DFT results

| formula | case | method | remark | lower bound on log10 of the ratio of uptake rates, Ru(0001) to Al₂O₃, at 150 °C | upper limit of log10 of the uptake rate on Ru(0001) over that on Al₂O₃ at 150 °C |
|---|---|---|---|---|---|
| pristine Ru(0001) compared to a-Al₂O₃ with a surface OH density of 7.2 per nm² | initial uptake of tricarbonyl(trimethylenemethane)ruthenium after the inhibitor aniline (100 Pa; a layer with a one-molecule gap in each cell wherever it stays), precursor pressure at the surface 10 Pa | transition-state theory on r2SCAN+rVV10 (no better than guessing on published processes) | this method missed its lab check on sticking probabilities; first steps on ideal surfaces, not a film's selectivity; one patch of a glass that a learned potential made; the limits are for a further step that takes 1 s or no time; the slab has a lower form; this approach missed its lab check on selectivity; uptake on Ru(0001) may be too high | 8.6 | 10.9 |